First-principles data

[HSE] Bi2GeO5 (Cmc21, #36), biaxial ε∥ = +3%, (001) plane: calculated minimum direct energy gap = 3.836 eV; vs measured: Bi2GeO5 (orthorhombic, Cmc21): optical gap 3.35 eV (powder, nanostructure, from absorption edge near 370 nm, nanosheet microflowers, UV-vis diffuse reflectance)